{"formula": "InAlN2", "sg": "I-42d", "case": "(110) face, slab thickness = 8.3 Å", "xc": "PBE0@PBE", "ionization energy [eV]": 6.46}
{"formula": "In5GaSbAs5", "sg": "Cm", "xc": "DFT (PBEsol)", "volume [Å³ per atom]": 28.3}